First-principles data

According to r²SCAN, Ta₃CsSe₆ (#189) has a ΔE_f of -1.11 eV atom⁻¹.
According to r²SCAN, GaTaNa₁₀P₆ (#4) has a ΔE_f of -0.60 eV atom⁻¹.
According to r²SCAN, AgHg2GaS4 (P42/n) has a ΔE_f of -0.37 eV atom⁻¹.
According to r²SCAN+rVV10, NaGe₃P₃ (#83) has a ΔE_f of -0.13 eV atom⁻¹.
According to r²SCAN, NiCoMnGe (#131) has a ΔE_f of -0.30 eV atom⁻¹.
At the r²SCAN level, Ac₉BaGe₂Se₈ (#129) shows a ΔE_f of -2.00 eV atom⁻¹.
At the HSE06 level, ZrHf₂O₆ (#136) shows a ΔE_f of -3.59 eV atom⁻¹.
According to r²SCAN+rVV10, K₂SbOF₅ (#8) has a ΔE_f of -2.68 eV atom⁻¹.
According to r²SCAN+rVV10, LiSn₂O₆H₃ (#1) has a ΔE_f of -1.64 eV atom⁻¹.
According to r²SCAN, delafossite CuFeO2 (R-3m) has a ΔE_f of -1.22 eV atom⁻¹. Experimentally, CuFeO2 (R-3m) has a formation enthalpy of -512.9 kJ/mol (298 K).
At the r²SCAN level, Fe₇Mn₃Ge₆ (#189) shows a ΔE_f of -0.04 eV atom⁻¹.
At the r²SCAN level, SbB₃O₆ (#205) shows a ΔE_f of -2.23 eV atom⁻¹.
At the r²SCAN level, NbAg₂RbS₄ (#23) shows a ΔE_f of -0.85 eV atom⁻¹.
According to r²SCAN, Zr₃CaN₄ (#221) has a ΔE_f of -1.80 eV atom⁻¹.
At the r²SCAN level, wurtzite AlSb (#186) shows a ΔE_f of -0.26 eV atom⁻¹. In experiments on AlSb (F-43m), the formation enthalpy is -50.2 kJ/mol.
According to HSE06, BeLa₂O₄ (#62) has a ΔE_f of -3.22 eV atom⁻¹.
According to HSE06, trirutile Al₂TeO₆ has a ΔE_f of -2.22 eV atom⁻¹.
At the r²SCAN level, Ga₂Pt₂Ca (#139) shows a ΔE_f of -0.89 eV atom⁻¹.
According to r²SCAN, LaP₃N₆ (#205) has a ΔE_f of -0.91 eV atom⁻¹.
According to r²SCAN, Pb3SiO5 (P21) has a ΔE_f of -1.87 eV atom⁻¹.
According to r²SCAN, Ti2HgC (P-3m1) has a ΔE_f of -0.61 eV atom⁻¹.
At the r²SCAN level, Pa3N4Te (R-3m) shows a ΔE_f of -1.90 eV atom⁻¹.
At the HSE06+D3 level, W3Se4S2 (Cmcm) shows a ΔE_f of -0.73 eV atom⁻¹.
At the LDA level, TaSiAs (#129) shows a ΔE_f of -0.60 eV atom⁻¹.
At the r²SCAN+rVV10 level, BiK₂SbTe₄ (#166) shows a ΔE_f of -0.67 eV atom⁻¹.
According to r²SCAN+U, W(AsO3)(AsO4) (P3) has a ΔE_f of -1.63 eV atom⁻¹.
According to HSE06, CuP₂O₆ (#13) has a ΔE_f of -1.91 eV atom⁻¹.
According to optB86b-vdW, alpha-HfNI has a ΔE_f of -1.53 eV atom⁻¹.
At the r²SCAN level, Co₄La₃Si₂B₂Br (#119) shows a ΔE_f of -0.71 eV atom⁻¹.
According to HSE06, ZnNa₂Se₂ (#72) has a ΔE_f of -1.06 eV atom⁻¹.
At the r²SCAN level, SnPtPd₅Si₂ (#19) shows a ΔE_f of -0.63 eV atom⁻¹.
At the r²SCAN level, MoNb₅C₆ (#63) shows a ΔE_f of -0.53 eV atom⁻¹.